DFT (LDA) gives PbSnSSe in R3m (+2.4% equibiaxial strain in (0001)) (remark: without LO-TO splitting) a top zone-centre optical mode of 222 cm⁻¹.